DFT results

MACE-MPA-0 (machine-learned potential) predicts that SnZnO$_{2}$ (P3m1) (remark: doubtful: it relaxed to a cell whose proportions differ from the given one's by over 8%) has a volume of 17.1 Å³ per atom. PET-OMat-S (machine-learned potential) predicts that ordered Ni$_{3}$Ge$_{0.5}$Si$_{0.5}$ (P4/mmm) (+1% uniaxial strain along [001]) has a volume of 11.1 Å³ per atom.